## MoAl2Sr3O9 in #164
r2SCAN+D3(BJ)-ATM results
volume: 11 Å³ per atom